Calculated properties

formula, case, functional, transverse in-plane strain ε_trans [%]
SnPbCl4, "two-dimensional crystal, +4% uniaxial strain along the shortest lattice vector", PBE, -1.041
ZrHf4S10, "two-dimensional crystal, in-plane uniaxial ε = +3%, ⊥ shortest lattice translation", LDA, -0.472
MoWTe4, "two-dimensional crystal, +3% uniaxial strain along the shortest lattice vector", PBE, -0.665
MoReS4, "two-dimensional crystal, in-plane uniaxial ε = +1.6%, ⊥ shortest lattice translation", PBEsol, -0.254
In3GaTe2Se2, "sheet, +1% uniaxial strain in its plane, at right angles to a shortest lattice vector", PBEsol, -0.253
Hf3S4Se2, "two-dimensional crystal, in-plane uniaxial ε = +0.5%, ⊥ shortest lattice translation", PBE, -0.091
Pb2SSe, "two-dimensional crystal, in-plane uniaxial ε = -2%, ⊥ shortest lattice translation", PBE, 0.905
Sn2Pt2S4Te3Se, "sheet, +3% uniaxial strain along a shortest lattice vector", PBEsol, -0.710